Computed values

Fe2Co3Ni3B4 in Amm2
functional: r²SCAN
remark: doubtful: it includes the strain energy of another functional's geometry
Co5Ni3B4–Fe5Ni3B4 mixing energy (Amm2 endmembers as reference): -4.838 meV/atom